Computed values

| formula | space group | case | functional | magnetic moment [Bohr magnetons per atom] |
|---|---|---|---|---|
| Ce₂AsCl₂I | P4mm, tetragonal | +3% [001] uniaxial strain | LDA | 0.30 |
| intermetallic MnNi₅Fe₂ | I4/mmm, tetragonal | (001)-plane biaxial strain: -3%, cell clamped out of plane | PBEsol | 1.32 |